Computed values

1. AlN (P63mc), cleavage through a sheet of Bi on N sites in the (10-10) plane, wurtzite structure, 1.62 Bi per nm² or 1 per 4 primitive cells of the plane, neutral cell, cut between atomic planes 1.79 Å apart, with Al and N outermost on both sides: r2SCAN+rVV10 on r2SCAN geometries (remark: not checked against measurements) rigid ΔW_sep per Bi atom (doped minus pure crystal) -4.12 eV, maximum traction under rigid separation (estimated at the r2SCAN peak-traction opening) 39.3 GPa, relative change in cohesive strength vs. the pure crystal (estimated at the r2SCAN peak-stress separation) -13.4 %